ordered Sn$_{0.5}$Ge$_{1.5}$SiN$_4$ [Pm], under biaxial strain of +1% in the (001) plane by HSE06@PBE -> calculated E$_g$ 3.54 eV
ordered MnZr$_{0.5}$Ti$_{0.5}$O$_3$ [R3] by PBEsol -> mean atomic volume 11.2 Å³ per atom